Computed values

Crystal	Space group	Case	Theory	Result
SrCu₄F₁₂	#12	-	r2SCAN+U	net magnetic moment 0.00 μB per atom
Ti₄CuO₂	#63	-	r²SCAN	volume 12.0 Å³ per atom
Li7NbO6	R3	-	r²SCAN	electronic permittivity by r2SCAN 3.39
hexagonal Laves phase YOs₂	-	(101̄2)-oriented surface	r2SCAN+rVV10	surface energy 2.49 J/m²
ordered Sn₀.₅Ge₀.₅Te	#6	interstitial silver atom (Agᵢ)	the study of a defect (r2SCAN+rVV10, against HSE06's band edges)	defect's formation energy in mid-gap, under the growth that favours it 1.33 eV; interstitial's formation energy in mid-gap, from its element 1.20 eV
Zn₂InGaO₅	#194	(101̄0)-oriented surface	the study of adsorption in HSE06+D4 (starting from r2SCAN's structures)	adsorption energy of H2O by HSE06+D4 -1.20 eV; adsorption energy of NH3 by HSE06+D4 -1.35 eV; adsorption energy of H2O less that of NH3 by HSE06+D4 0.15 eV
Zr₄SnC₂	#63	-	r²SCAN	formation energy -0.79 eV per atom
ZrNiAl-type LaPtSn	-	(101̄0)-oriented surface	r2SCAN+rVV10	work function 2.82 eV